Ag2GeTe3 (Cmc21) was studied in HSE06+D3, where its atomic volume equals 29.7 Å³/atom.
triclinic Bi17O34W3 (P1) was studied in r2SCAN+U, where its wavenumber of the softest optical phonon equals 33 cm⁻¹.
cubic HfPd6Sn (Fm-3m) was studied in r2SCAN, where its ρ(300 K) for 8 nm × 8 nm wire from r2SCAN equals 54.4 uOhm cm.
Within r2SCAN+rVV10, orthorhombic AuCdKSe2 (Cmme) is found to have a ρ of 6.14 g/cm³, an energy above the convex hull of competing phases of 21 meV per atom and an atomisation energy per atom of 3.06 eV atom⁻¹.